First-principles data

| Compound | Symmetry | Case | Method | Result | expt. |
|---|---|---|---|---|---|
| alpha-anhydrous cadmium sulfate | Pmn2_1 | uniaxial strain ∥ [001]: -4.5%, transverse dimensions constant | PBE0@PBE | theoretical electronic band gap 5.8 eV | - |
| high quartz (silicon(IV) oxide) | - | - | RPBE+D3 | electron effective mass m* 0.53 m₀ | SiO2 (amorphous): electron mass = 0.5 m_e (film, tunnelling effective mass, thermally grown thin oxide, Fowler-Nordheim tunnelling) |
| aluminum indium gallium nitride (Al4In7GaN12) | P3m1 | - | revPBE | mh* (harmonic average over directions) 0.238 m₀ | - |
| ZrTiSi4 | F222 | - | PBE+SOC | DOS near EF (about ±0.2 eV) 0.349 states/eV per atom | - |